a learned potential run on RbTaTeO6 (space group P-31c), pair: Ta Te finished: cost of the cheapest exchange of two atoms by a learned potential, in cells that it relaxed and DFT didn't = -0.80 eV, height of the lowest other order in the smallest cells, or in any if it lies clearly below the crystal, by a learned potential, in cells that it relaxed and DFT didn't = -27 meV per atom
a learned potential run on tetragonal Co2Ni5Al (space group P4/mmm), pair: Co Ni finished: cost of the cheapest exchange of two atoms by a learned potential, in cells that it relaxed and DFT didn't = 0.07 eV, height of the lowest other order in the smallest cells, or in any if it lies clearly below the crystal, by a learned potential, in cells that it relaxed and DFT didn't = 12 meV per atom
a learned potential run on Cr2Ti2O7 (space group P21/c), pair: Cr Ti finished: cost of the cheapest exchange of two atoms by a learned potential, in cells that it relaxed and DFT didn't = -1.09 eV, height of the lowest other order in the smallest cells, or in any if it lies clearly below the crystal, by a learned potential, in cells that it relaxed and DFT didn't = -32 meV per atom
a learned potential run on AgTaMoS4 (space group Cmcm), pair: Mo Ta finished: cost of the cheapest exchange of two atoms by a learned potential, in cells that it relaxed and DFT didn't = 0.11 eV, height of the lowest other order in the smallest cells, or in any if it lies clearly below the crystal, by a learned potential, in cells that it relaxed and DFT didn't = 0.0 meV per atom
a learned potential run on hexagonal ordered Cd0.0625Zn0.9375 (space group P-6m2), pair: Cd Zn finished: cost of the cheapest exchange of two atoms by a learned potential, in cells that it relaxed and DFT didn't = -0.15 eV
a learned potential run on tetragonal Sc2FeCo5B2 (space group P4/mbm), pair: Fe Sc finished: cost of the cheapest exchange of two atoms by a learned potential, in cells that it relaxed and DFT didn't = 1.03 eV, height of the lowest other order in the smallest cells, or in any if it lies clearly below the crystal, by a learned potential, in cells that it relaxed and DFT didn't = 58 meV per atom
a learned potential run on LaSn (space group Cmcm) finished: cost of the cheapest exchange of two atoms by a learned potential, in cells that it relaxed and DFT didn't = 4.10 eV, height of the lowest other order in the smallest cells, or in any if it lies clearly below the crystal, by a learned potential, in cells that it relaxed and DFT didn't = 237 meV per atom
a learned potential run on trigonal Sc6Nb3C8 (space group P-31m), pair: Nb Sc finished: cost of the cheapest exchange of two atoms by a learned potential, in cells that it relaxed and DFT didn't = -0.17 eV, height of the lowest other order in the smallest cells, or in any if it lies clearly below the crystal, by a learned potential, in cells that it relaxed and DFT didn't = -25 meV per atom
a learned potential run on tetragonal TaPd2Cu (space group I4/mmm), pair: Cu Pd finished: cost of the cheapest exchange of two atoms by a learned potential, in cells that it relaxed and DFT didn't = 0.45 eV, height of the lowest other order in the smallest cells, or in any if it lies clearly below the crystal, by a learned potential, in cells that it relaxed and DFT didn't = 64 meV per atom
a learned potential run on orthorhombic KTiTaO5 (space group Pnma), pair: Ta Ti finished: cost of the cheapest exchange of two atoms by a learned potential, in cells that it relaxed and DFT didn't = 0.15 eV, height of the lowest other order in the smallest cells, or in any if it lies clearly below the crystal, by a learned potential, in cells that it relaxed and DFT didn't = 6 meV per atom
a learned potential run on hexagonal Al3BC (space group P6_3/mmc), pair: Al B finished: cost of the cheapest exchange of two atoms by a learned potential, in cells that it relaxed and DFT didn't = 5.41 eV, height of the lowest other order in the smallest cells, or in any if it lies clearly below the crystal, by a learned potential, in cells that it relaxed and DFT didn't = 238 meV per atom
a learned potential run on monoclinic GdTiTaO6 (space group P2_1/c), pair: Ta Ti finished: cost of the cheapest exchange of two atoms by a learned potential, in cells that it relaxed and DFT didn't = 0.13 eV, height of the lowest other order in the smallest cells, or in any if it lies clearly below the crystal, by a learned potential, in cells that it relaxed and DFT didn't = -2 meV per atom